low-density non-crystalline InGaZnO4 (mass density 5.24 g/cm³), O vacancy with one H 3.8 Å away (charge 0; as H on metal; the missing O was bonded to 1 In and 2 Zn; the metals nearest to the vacant site are Zn at 1.8 Å, In at 1.9 Å, Zn at 2.1 Å, Zn at 2.5 Å and Zn at 3.2 Å) by LAK on r2SCAN geometries (remark: not checked against measurements; a learned potential made the glass; this form is never the stable one in HSE06) → In, Ga and H hyperfine-induced ESR width (SD of the full spectrum about its centre) 95.9 mT, RMS field spread σB of the whole In, Ga and H EPR hyperfine pattern about its center of gravity (largest single-nucleus contribution excluded) 9.1 mT, spin-density participation ratio normalised to a cell of about 170 atoms 0.056
amorphous indium-gallium oxide (1:2 In:Ga), O vacancy holding one H (charge 0; as H on metal; the missing O was bonded to 4 In; nearest metals In at 2.0 Å, In at 2.3 Å, In at 2.4 Å, Ga at 3.4 Å and Ga at 3.6 Å) by LAK on r2SCAN geometries (remark: not checked against measurements; a learned potential made the glass; it may ionize in a larger cell; this form is never the stable one in HSE06) → In, Ga and H hyperfine-induced ESR width (SD of the full spectrum about its centre) 334.4 mT, RMS field spread σB of the whole In, Ga and H EPR hyperfine pattern about its center of gravity (largest single-nucleus contribution excluded) 62.5 mT, spin-density participation ratio normalised to a cell of about 180 atoms 0.132
amorphous In-Ga-Zn oxide (In:Ga:Zn = 4:1:1), O vacancy holding one H (charge 0; as H on metal; the missing O was bonded to 3 In; nearest metals In at 1.9 Å, In at 2.3 Å, In at 2.8 Å, In at 3.1 Å and Ga at 3.1 Å) by r²SCAN (remark: not checked against measurements; a learned potential made the glass; the structure isn't a minimum in HSE06; this form is never the stable one in HSE06) → In, Ga and H hyperfine-induced ESR width (SD of the full spectrum about its centre) 213.6 mT, RMS field spread σB of the whole In, Ga and H EPR hyperfine pattern about its center of gravity (largest single-nucleus contribution excluded) 44.3 mT, spin-density participation ratio normalised to a cell of about 170 atoms 0.049